Computed values

Compound  Space group  Case  Theory  Result
Ni2SiAs  P21/m  (001) surface, slab: large  r2SCAN  H adsorption energy (r2SCAN) 0.00 eV
(001) Ge4Ir4O5 surface  #2  slab: large  r2SCAN  H adsorption energy (r2SCAN) -0.52 eV; OOH adsorption energy (r2SCAN) 2.94 eV; ΔE(H*) − ΔE(OOH*) computed with r2SCAN -3.47 eV
(0001) Ga2GeNi3 surface  #191  slab: large  r2SCAN  H adsorption energy (r2SCAN) -0.64 eV; Cl adsorption energy (r2SCAN) -1.24 eV; r2SCAN adsorption energy of H relative to that of Cl 0.61 eV
MgMoB4  Immm  (112) surface, slab: large  r2SCAN  H adsorption energy (r2SCAN) -0.97 eV; N adsorption energy (r2SCAN) -1.07 eV; r2SCAN adsorption energy of H relative to that of N 0.10 eV